Calculated properties

O3Sr2Zn [Immm] by EV93 -> electron band mass 0.38 m₀
Al4As3Sb [R3m] by HSE06 -> electron band mass 0.32 m₀
Be3Se3TeZn [Pm] by r2SCAN -> electron band mass 0.41 m₀
Cd2HgS4Zn [Pmm2] by PBEsol -> electron band mass 0.09 m₀
AlAs2Ga2In2Sb3 [Cm] by r2SCAN -> electron band mass 0.04 m₀
BiLaO2Se [P21/m] by PBEsol (remark: doubtful) -> electron band mass 0.83 m₀
CdMgO2 [R3m] by mBJ -> electron band mass 0.40 m₀
Ag2CdSnS2Se2 [Fmm2] by LAK -> electron band mass 0.13 m₀
Mg2TaN3 [C2/c] by MN15-L -> electron band mass 0.57 m₀
B2MgS6Sr2 [C2/m] by PBEsol -> electron band mass 0.81 m₀
MgCd2HgSeTe3 [Cm] by mBJ -> electron band mass 0.15 m₀
GeMn2Se4 [I-42m] by LDA -> electron band mass 0.77 m₀
O6ScSr2Ta [R-3] by PBEsol -> electron band mass 0.74 m₀
In3Al4SbAs6 [Cm] by LDA (remark: doubtful: the gap is so narrow that the bands may be inverted) -> electron band mass 0.04 m₀
BK2O4Sc [I-4] by PBEsol -> electron band mass 0.49 m₀
GaAl3SbAs3 [R3m] by HSE06 -> electron band mass 0.31 m₀
ScBS3 [C2/m] by r2SCAN+D3(BJ)-ATM+SOC -> electron band mass 1.96 m₀
BiGe2NbO6 [R3] by rVV10 -> electron band mass 3.11 m₀
BaI10La2Sr [C2] by AM05 (remark: doubtful) -> electron band mass 1.27 m₀
KSe3Sn [P-1] by r2SCAN -> electron band mass 0.55 m₀
Ba2C3CdN6 [C2/m] by PBEsol -> electron band mass 0.71 m₀
B5N3P2 [Imm2] by GFN1-xTB (tight binding) -> electron band mass 0.87 m₀
CdGeK2Te4 [I-4] by r2SCAN -> electron band mass 2.14 m₀
NaAlGeO4 [I-4] by SCAN+rVV10 -> electron band mass 0.44 m₀